Calculated properties

According to ωB97M-V/SMD//B3LYP-D4, the third transition state in the aqueous cleavage of the Si-N bond of SiF2-NH in the ring SiF2NH(SiH2NH) (a cluster model of silicon nitride) by water (3 further explicit waters, in pure water, associative path; at this point: Si-N breaks) has a Si–N(leaving group) Wiberg bond index of 0.22, a charge of the central Si in Knizia's intrinsic atomic orbital scheme of 1.95 e and an intrinsic atomic orbital (IAO) charge of the departing nitrogen of -0.99 e.
At the ωB97M-V/SMD//B3LYP-D4 level, the first intermediate in the aqueous cleavage of the Si-N bond of Si(NHSiH3)2(NH2)-NHSiH3 (a cluster model of silicon nitride) by two HF (3 further explicit waters, etchant at 1 mol/L, its parts already together, associative path; at this point: adduct) shows a Si–N(leaving group) Wiberg bond index of 0.70, a charge of the central Si in Knizia's intrinsic atomic orbital scheme of 1.75 e, an intrinsic atomic orbital (IAO) charge of the departing nitrogen of -1.16 e and a Si–F Wiberg index for the newly created bond of 0.43.
At the ωB97M-V/SMD//B3LYP-D4 level, the third transition state in the aqueous cleavage of the Si-N bond of Si(NH2)3-NH2 (a cluster model of silicon nitride) by acid hydrolysis with H3O⁺ (4 further explicit waters, etchant at 1 mol/L, associative path; at this point: 2 H transfers) shows a Si–N(leaving group) Wiberg bond index of 0.82, a charge of the central Si in Knizia's intrinsic atomic orbital scheme of 1.73 e and an intrinsic atomic orbital (IAO) charge of the departing nitrogen of -1.04 e.
At the ωB97M-V/SMD//B3LYP-D4 level, the third intermediate in the aqueous cleavage of the Si-N bond of Si(NH2)2(OH)-NHSiH3 (a cluster model of silicon nitride) by H3PO4 (6 further explicit waters, etchant at 1 mol/L, associative path; at this point: adduct) shows a Si–N(leaving group) Wiberg bond index of 0.66, a charge of the central Si in Knizia's intrinsic atomic orbital scheme of 1.75 e and an intrinsic atomic orbital (IAO) charge of the departing nitrogen of -1.20 e.